Calculated properties

Task: estimate the r2SCAN+rVV10 result for the etch step (*O)2(*S)SiF + H2O(g) → (*O)2SiF(OH) + *SH (H2O breaking the Si-S back bond; S in place of one of the site's O neighbours) on α-cristobalite SiO2(101) at a single-silanol coverage of 4.9 groups/nm² (1.63 nm² supercell) (remark: not checked against measurements).
Answer: energy change on adsorption of the intact reactant (negative if bound) -0.63 eV, relative energy of the product (separated reactants = 0) 0.27 eV and ΔE_rxn (separated reactants → product, best site found) 0.06 eV

Task: estimate the RPBE on r2SCAN geometries result for dissolved Cu in NiAl [Pm-3m] (rich limits set by the pure elements or spontaneous vacancies, ignoring other compounds) (remark: the same calculation in r2SCAN missed its lab check).
Answer: Q (V_Al mechanism, equilibrium, Ni-rich, from the most stable site) 2.79 eV and equilibrium activation energy Q for diffusion via Al vacancies in the Al-rich limit, measured from its lowest-energy site 4.99 eV

Q: What does r2SCAN-D4/SMD//B3LYP-D4 give for the aqueous cleavage of the Ge-H bond of Ge(OH)3-H by HF2⁻ (3 further explicit waters, etchant at 1 mol/L, associative path) (remark: this method missed its lab check; the change with temperature is unreliable; ωB97M-V's barriers for Ge and SiGe are far above those from measured etch rates)?
A: The log10 of the reaction rate per bond in 1/s from the Eyring equation at 80 °C with 1 M etchant is -1.6.

Q: What does transition-state theory on rev-vdW-DF2//r2SCAN+rVV10 give for the reaction OH* + HCOOH → O2CH* + H2O on OH-terminated amorphous Al2O3 (7.2 OH nm⁻²) (1.11 nm² surface unit cell, gas-phase pressure of 10 Pa) (remark: this method missed its lab check on sticking probabilities; one patch of a glass that a learned potential made; the slab has a lower form; with estimated vibrations)?
A: The common logarithm of the rate coefficient for the reverse process (per second) at 250 °C is 12.0 and the base-10 logarithm of the reactive sticking coefficient, 250 °C is -1.0.